Simulation summary

compound  symmetry  system  method  remark  result  expt.
SrCaSi4  P2/c  -  PBE+D3(BJ)  doubtful: it includes the strain energy of another functional's geometry  formation energy referenced to the I41/amd phases of SrSi$_2$ and CaSi$_2$ 6.791 meV atom⁻¹  -
monoclinic Ga$_3$Te$_2$Se  Cm  -  PET-OMat-S+D3(BJ) (machine-learned potential)  -  compression modulus 23 GPa  -
ThSiO4  -  (110) film, about 13 Å thick, with Se for the outermost O  r2SCAN meta-GGA  -  computed E$_g$^dir 1.998 eV  -
CsI  Fm-3m  (110) surface, 8.1 Å film  DFT (PBEsol)  -  electron affinity 1.7 eV  CsI (Pm-3m): electron affinity 0.1 eV
orthorhombic Co-Fe-Ni compound Co$_3$Fe$_2$Ni (110)  Pmm2  4.0 Å thin film  MEAM (force field)  -  surface energy σ 2.0 J/m2  -
Li8BC7  C2/m  far pair  r²SCAN+D3(BJ)  doubtful: it includes the strain energy of another functional's geometry  energy of the pair relative to the two isolated defects -0.009 eV  -
VO2  Pnma  (001) surface, 16.8 Å film  DFT (PBEsol)  -  largest local magnetic moment (spin contribution) 1.123 μ_B  -
hexagonal ZrWN$_2$ (zirconium tungsten nitride)  P-6m2  (11-20)-oriented surface, 5.5 Å thin film  DFT (PBEsol)  -  workfunction 3.2 eV  -